Computed values

compound & space group & case & method & result \\
\hline
Fe3Pd8 & C2/m & - & HSE06 hybrid DFT & formation energy per atom -0.35 eV per atom \\
bct Sn & I4/mmm & - & WC & DOS near E_F (about ±0.2 eV) 0.518 states/eV per atom; ⟨v_F⟩ 15.41 10⁵ m/s \\
tetragonal ZrIr₃Ga₂ & P4/mmm & 5 GPa & r2SCAN+SOC & DOS near E_F (about ±0.2 eV) 0.300 states/eV per atom \\
rhombohedral CdHg₃MgTe₅ & R3m & 4.5 GPa & GGA-PBEsol & V/N 31.4 Å³ per atom \\